formula	symmetry	functional	net magnetic moment [μB/atom]
ScZr3N4	Pm-3m	r2SCAN	0.00